First-principles data

Crystal	Space group	Functional	Volume-normalised absorption cross-section of a small spherical particle in water over 400–700 nm [μm²/μm³]	Volume-normalised absorption cross-section of a small spherical particle in water over 700–1350 nm [μm²/μm³]
SrPd₂Si₂	Fddd, orthorhombic	r2SCAN	34	6.0
SbS	P-3m1, trigonal	r2SCAN+rVV10	6.9	2.0
SrPtGaAl2	I4mm	r2SCAN	20	4.6
GeTe	P3m1, trigonal	r2SCAN+rVV10	4.5	0.78
Sr₂MgZn₂	C2/c, monoclinic	r2SCAN	41	3.9
La6P2Se3S	C2/m	r2SCAN+rVV10	11	29
Ti₅Sn₃O	P6₃/mcm, hexagonal	r2SCAN	15	5.4
Ir₂Al₉	P2₁/c, monoclinic	r2SCAN	9.7	3.7
CoPt2Te6	C2/m	r2SCAN+rVV10	14	5.1
Ni₃Pt₂Zn₄	C2/m, monoclinic	r2SCAN	20	4.4
Ti4AlC3	P63/mmc	r2SCAN	12	4.9
BaPd₄Sn₁₂	Im-3, cubic	r2SCAN	14	3.8
TmPdZn	Pnma, orthorhombic	r2SCAN	21	4.6
La₃IrAu₂	C2/m, monoclinic	r2SCAN	24	4.0
Sr₂RuTaO₆	Fm-3m, cubic	r2SCAN	4.1	1.4
Pr6Mg23C	Fm-3m	r2SCAN	13	4.0